Formula, Space group, Case, Theory, Remark, Result
wurtz-stannite Cu2ZnSiS4, -, "substitutional W on the Si site (WSi), sublattice concentration 1/4", PBEsol, -, energy of substitution 2.4 eV
Ca4IrO6, R-3c, "Sb substituting for Ca (8-fold site), 1 in 16", PBEsol, -, energy of substitution 4.5 eV
Al1 Cd1 S1 Sb1, R3m, "(11-20) surface, 4.3-Å-thick slab", HSE06, -, valence band maximum below the vacuum level 5.9 eV
wurtzite BP, -, "substitutional Sb on the B site (SbB), sublattice concentration 1/36", HSE06, doubtful: it includes the strain energy of another functional's geometry, energy of substitution 7.4 eV